## Z phase (TaCrN), (100)-oriented surface, 4.5-Å-thick slab
PBEsol+DMFT results
computed VBM–CBM gap: 0.00 eV

## TiPdNiAu in I-4m2, (100) surface, 7.7 Å film
optB86b-vdW results
computed VBM–CBM gap: 0.00 eV

## Pt6Ni5Al in C2/m, (100) surface, 12.9 Å film
GGA-PBEsol results
workfunction: 5.38 eV

## ZnSnS$_3$ in R$\bar{3}$, #148
PET-MAD-S 1.6+D3(BJ) (machine-learned potential) results
E$_f$: -0.68 eV/atom

## YSeF (yttrium fluoroselenide) in P2$_1$/m, #11, phosphorus dopant on a selenium site (site 4 of 4), 1 of 16 replaced
PBE0 results
net spin magnetic moment per cell: 1 μ_B
maximum site-projected spin moment: 0.562 μ_B

## Cs$_4$Au$_2$AsBi in Amm2, #38, antimony dopant on a bismuth site, 1 of 4 replaced
HSE results
cell parameter a: 7.180 angstrom
unit-cell parameter b: 11.53 angstrom
unit cell dimension c: 7.973 angstrom
average distance from the dopant site to its 2 nearest neighbors: 2.672 angstrom
per-atom volume change ΔV/V$_0$: -0.622 %

## alpha-TeO2 in P41212, P substituting for O, 3.12% P
r²SCAN results
net spin magnetic moment per cell: 1 μ_B
maximum site-projected spin moment: 0.474 μ_B

## Zr₂Pt₂AlBi in Fdd2, no. 43
HSE results
computed width of the largest electronic gap close to E$_F$: 1.291 eV
computed electronic gap between occupied and empty levels: 1.291 eV

## Li$_2$BaMg$_2$Si$_2$ in R$\bar{3}$m, #166
HSE results
computed VBM–CBM gap: 0.00 eV

## Y$_2$TiPd$_9$ in P4/mmm, #123, neutral palladium-on-yttrium antisite, periodic cell with 24 atoms
r2SCAN+D3(BJ)-ATM results
density of states within about 0.4 eV of the Fermi energy: 0.564 states/eV per atom

## Sr$_2$Pt$_4$PdGa$_3$ in P$\bar{4}$m2, #115, neutral vacancy on the strontium sublattice, 30-atom supercell, referenced to the pure elements
GGA-PBEsol results
E$_f$: 3.68 eV

## Fe5Al8 in I-43m, Ti substituting for Fe (12-fold site), 1 in 10
r²SCAN results
cell parameter a: 8.905 angstrom
average distance from the dopant site to its 12 nearest neighbors: 2.730 angstrom
per-atom volume change ΔV/V$_0$: 4.381 %

## (110)-oriented Ti$_4$IrAu surface in P4/mmm, #123, 6.4-Å-thick slab
GGA-PBEsol results
surface energy σ: 2.22 J/m2

## ErCoSi$_2$ in Cmcm, #63
PBEsol+SOC results
magnetic moment: 0.62 Bohr magnetons per atom

## Ba$_3$Ru$_2$O$_7$ in I4/mmm, #139, neutral vacancy on the ruthenium sublattice, 24-atom supercell, referenced to the pure elements
GGA-PBEsol results
remark: doubtful
E$_f$: 2.70 eV

## BeHgS$_2$ in R3m, #160
r²SCAN results
cell parameter a: 3.749 angstrom
unit cell dimension c: 19.35 angstrom

## Sc4SSe5 in C2/m, neutral S-on-Se antisite (site 1 of 3), 30-atom cell, from the pure elements
r2SCAN+rVV10+SOC results
remark: doubtful: it includes the strain energy of another functional's geometry
E$_f$: -0.42 eV

## Ca$_3$NTe in Pm$\bar{3}$m, #221, neutral interstitial nitrogen, 40-atom supercell, referenced to the pure elements
AM05 results
remark: doubtful: it includes the strain energy of another functional's geometry
E$_f$: -1.22 eV

## Sn$_3$CuO$_4$, arsenic dopant on an oxygen site (next to 1 Cu) in a sheet, dopant: As, 25%
r²SCAN results
cell parameter a: 3.563 angstrom
unit-cell parameter b: 8.650 angstrom
thickness between the outermost atoms: 2.684 angstrom
⟨d$_{NN}$⟩ at the dopant site: 2.335 angstrom
relative variation of the area per atom: 8.292 %

## (100)-oriented Pt$_8$Ni surface in I4/mmm, #139, 12.3-Å-thick slab
r²SCAN results
remark: doubtful
surface energy σ: 2.17 J/m2

## Ir$_2$Co$_2$NiAl$_5$, (110) surface slab, film thickness ca. 8 Å, Miller indices {101} referred to the underlying tetragonal lattice
DFT-LDA results
workfunction: 4.40 eV

## LiAg$_3$Cl$_4$ in I$\bar{4}$2m, #121, sulfur dopant on a chlorine site, dopant: S, 12.5%
r²SCAN results
computed width of the largest electronic gap close to E$_F$: 1.973 eV
computed electronic gap between occupied and empty levels: 0.000 eV

## Na$_2$RaAs$_2$ in I4/mmm, #139, tin dopant on an arsenic site, 1 of 18 replaced
TM results
remark: doubtful: it includes the strain energy of another functional's geometry
substitution energy E$_{sub}$: 0.98 eV

## (112̄0)-oriented KZn₄P₃ surface in R3̄m, t_film = 8.0 Å
HSE results
computed VBM–CBM gap: 1.84 eV

## NbV$_2$Ga$_2$ in P4/mbm, #127
r²SCAN results
cell parameter a: 6.780 angstrom
unit cell dimension c: 3.239 angstrom

## TaTi$_2$O$_6$ in P4$_2$/mnm, #136
mTASK results
magnetic moment: 0.11 Bohr magnetons per atom

## Ag$_4$Cu in P4/mmm, #123
HSE results
remark: doubtful: it includes the strain energy of another functional's geometry
E$_f$: 0.04 eV/atom

## Nb$_2$Mo$_2$O$_9$N in P1, #1, dopants on nearby sites
GGA-PBEsol results
density of states within about 0.4 eV of the Fermi energy: 0.201 states/eV per atom
pair interaction energy E$_{int}$ (negative values indicate attraction): -0.888 eV

## Sc4RhPdGa2 in R-3m, Nb substituting for Sc (next to 4 Ga, 3 Pd and 1 Rh), 1 in 16
r2SCAN+SOC results
remark: doubtful: it includes the strain energy of another functional's geometry
substitution energy E$_{sub}$: 1.29 eV

## (100)-oriented ScIrGa surface in Pnma, #62, 6.3-Å-thick slab
HISS results
density of states within about 0.2 eV of the Fermi energy: 0.488 states/eV per atom

## Al2MnWO8 in Cmmm
AM05 results
magnetic moment: 0.25 Bohr magnetons per atom

## RuCo$_3$Cu$_4$Au in Imm2, #44
PET-OMat-S (machine-learned potential) results
E$_f$: 0.21 eV/atom